First-principles data

formula	space group	case	theory	remark	result
NbRhAl2	P4/mmm	(110) surface, 4.1 Å film	HSE06	-	N(E) within ~0.2 eV of EF 0.337 states/eV per atom
TiNb3C2P2	P3m1, trigonal	-	HSE06	-	N(E) within ~0.2 eV of EF 0.236 states/eV per atom
MgBe2Te3	Cc	Ga substituting for Be (site 1 of 2), 1 in 12	HSE06	-	calculated widest band gap in the vicinity of the Fermi level 1.578 eV; calculated HOMO-LUMO gap 0.493 eV; cell spin magnetic moment 1 Bohr magnetons; largest atomic spin magnetic moment 0.240 Bohr magnetons
CsCl-type USb	-	bismuth replacing antimony, 1 out of 16	PET-OMat-S (machine-learned potential)	-	ΔE_sub 0.7 eV
Rh2Ga2Ge	P-3m1, trigonal	-	r2SCAN	-	atomic volume 15 Å³/atom
NbIrNiZn	I-4m2	Li substituting for Ni, 1 in 8	HSE06	doubtful: it includes the strain energy of another functional's geometry	ΔE_sub 0.5 eV
Mn2Co	I41/amd	(001) surface, 5.2 Å film	r2SCAN	not the ground state; doubtful	surface energy per unit area 1.7 J m-2
V5Se2S2	C2/m, monoclinic	-	r2SCAN	-	N(E) within ~0.4 eV of EF 0.646 states/eV per atom; excess enthalpy over a mechanical mixture of I4/m V5Se4 and I4/m V5S4 -2.553 meV/atom
LiZrPtGa	F-43m	-	r²SCAN+rVV10	-	electron band mass 1.76 m₀
SrMgZn2F8(010) surface	Cmmm, orthorhombic	d_slab = 7.0 Å	HSE06	-	IP 9.5 eV
Pb3SnTe4	Cmmm	neutral Te vacancy (next to 5 Pb and 1 Sn), 32-atom cell, from the pure elements	PBEsol	-	defect formation energy 2.1 eV
MnP-type PdSi	Pnma, orthorhombic	magnesium replacing palladium, 1 out of 16	PBEsol	-	ΔE_sub 1.9 eV
MgSc6SnN8	P-42m, tetragonal	carbon replacing nitrogen (next to 1 Mg and 3 Sc), 1 out of 16	DD-PBE0	-	calculated widest band gap in the vicinity of the Fermi level 1.587 eV; calculated HOMO-LUMO gap 1.587 eV; cell spin magnetic moment 1 Bohr magnetons; largest atomic spin magnetic moment 0.549 Bohr magnetons
BaGaP2O8	C2/m	-	r2SCAN	-	unit cell dimension a 8.112 angstrom; lattice parameter b 5.169 angstrom; length of lattice vector c 7.779 angstrom
La5As4Sb	Immm, orthorhombic	neutral antimony vacancy, 50-site supercell	r2SCAN	-	N(E) within ~0.4 eV of EF 0.201 states/eV per atom
V6Mo2Mn	C2/m, monoclinic	-	MACE-MPA-0 (machine-learned potential)	-	formation energy per atom -0.1 eV atom⁻¹
TaSe2	P-6m2	O substituting for Se (site 3 of 4), 12.5% O	LDA	-	N(E) within ~0.4 eV of EF 0.656 states/eV per atom
InGaTe3(100) surface	C2, monoclinic	d_slab = 6.4 Å	HSE06	-	calculated lowest direct bandgap 1.193 eV
AuAl(001) surface	P4/nmm, tetragonal	d_slab = 21.0 Å	r2SCAN	-	work function φ 4.2 eV
Ba2CuZnO4	P4/mmm, tetragonal	neutral oxygen vacancy (5-fold site), 32-site supercell	EV93	-	N(E) within ~0.4 eV of EF 0.111 states/eV per atom
Ni4ZrTi3	I4/mmm, tetragonal	-	EAM (force field)	doubtful: the cell and its end members may not have kept one structure	excess enthalpy over a mechanical mixture of I4/mmm NiTi and I4/mmm NiZr -32.75 meV/atom
CdZnSn2As4	I-4, tetragonal	neutral tin on the arsenic site, 40-site supercell	r²SCAN+D3(BJ)	doubtful	cell spin magnetic moment 0.258 Bohr magnetons; largest atomic spin magnetic moment 0.045 Bohr magnetons
Mg6IrZn	I4/mmm, tetragonal	-	PBEsol	-	C33 57.69 GPa; C44 60.10 GPa; Poisson's ratio from the Hill-averaged bulk and shear moduli 0.282
Au8Sn2SiGeSb4	C2/m	-	HISS	-	N(E) within ~0.4 eV of EF 0.358 states/eV per atom